monoclinic LaTaO4 (P21/c), (001) surface, 3.8 Å film by MACE-MPA-0 (machine-learned potential) -> surface energy 0.75 J/m2
Y2Sc2AlN5 (C2/m), (100) facet, 18.8 Å slab by r2SCAN -> surface energy 3.00 J/m2